| formula | space group | case | theory | remark | mass-weighted atomic displacement between the relaxed 0 and -1 charge states [amu^½ Å] | peak atomic displacement for the 0/-1 charge-state pair [Å] |
|---|---|---|---|---|---|---|
| 4H-SiC | P6_3mc, no. 186 | silicon monovacancy complexed with titanium substituting for silicon, on the hexagonal site of Si and the quasi-cubic site of Si, net spin 2 μB at charge 0 and 3 μB at charge -1, in a metastable form at charge 0 | HSE06 | the same atoms are lower as another defect; may be a broken-symmetry spin state; the spin is unsure; the pair isn't bound at some charges | 0.62 | 0.05 |